DFT results

Calculations on the reaction O-WF5* + MeOH → O-WF4(OMe)* + HF (co-reactant's ligand exchange; following O-H* + WF6 → O-WF5* + HF; the grafted W is bonded to one O of the surface) on (101) surface of α-cristobalite SiO2 with 4.9 Q³ silanols per nm² (A_cell = 1.63 nm²) with transition-state theory on RPBE//r2SCAN+rVV10 (remark: r2SCAN+rVV10 missed its lab check on barriers) yield a log10 of the rate constant (s⁻¹) for reaction from the adsorbed state at 300 °C of -2.4 and a log10 of the rate constant (s⁻¹) for reaction from the adsorbed state at 400 °C of -0.5.

Calculations on a titanium dopant on a hafnium site paired with the nitrogen interstitial in baddeleyite-type HfO2 (charge 0, spin 1/2, about C1 symmetry, nucleus: Ti with 7 O at 1.94 to 2.54 Å and 1 N at 2.04 Å, part of the defect, 2.04 Å from the atom with the most spin) with DD-PBE0 on HSE06 geometries (remark: transition-metal guests' couplings missed their lab check; this charge is never the stable one; the orbital term is left out, and may be large) yield an A_dip(⁴⁷Ti) (A∥ = A_iso + 2A_dip) of -0.41 MHz.